Simulation summary

Calculations on the hydrogen atom adsorbed on the (100) surface of copper (1.7 H/nm², most stable site) with RPBE on rescaled rev-vdW-DF2 geometries (remark: the same calculation in rev-vdW-DF2 missed its lab check on pure metals) yield an adsorption energy of H relative to ½ H2(g) (negative = exothermic) of 0.05 eV.
With ωB97M-V//r2SCAN+rVV10, we obtain for AlMe2Cl adsorbed on GaN(0001), with NH2 on three in four of the top Ga atoms and NH3 on the rest (0.95 intact molecules per nm²) (remark: not checked against measurements; the slab has an unscreened polarization field) an adsorption energy referenced to half a gas-phase [AlMe2Cl]2 molecule of -0.69 eV.
With r2SCAN+rVV10, we obtain for AlMe2Cl adsorbed on α-cristobalite SiO2(101) with 4.9 Si-CH3 per nm² (coverage 0.61 per nm², intact) (remark: not checked against measurements) an adsorption energy referenced to half a gas-phase [AlMe2Cl]2 molecule of 0.27 eV.
With rev-vdW-DF2//r2SCAN+rVV10, we obtain for AlCl3(ads) on bare monoclinic-phase HfO2(-111) (0.76 intact molecules per nm²) (remark: not checked against measurements) an adsorption energy relative to ½ Al2Cl6 of -2.52 eV.
Calculations on one CO molecule on free-standing graphene with a six-atom hole (one ring) whose 6 rim atoms are replaced by N with HSE06-D3(BJ) on r2SCAN+rVV10 geometries (remark: r2SCAN+rVV10 missed its lab check on the few such cases measured) yield an E_ads (physisorption, negative = bound) of -0.204 eV.
Calculations on AlMe3 adsorbed on amorphous Al2O3 with 7.2 OH per nm² (0.90 intact molecules per nm²) with r2SCAN+rVV10 (remark: not checked against measurements; one small patch, and a learned potential made the glass; the surface is metastable, as it has a lower form; at best metastable, as a reacted form is lower in r2SCAN+rVV10; a bond of the surface opens) yield an adsorption energy with respect to half a free trimethylaluminum dimer of -1.34 eV.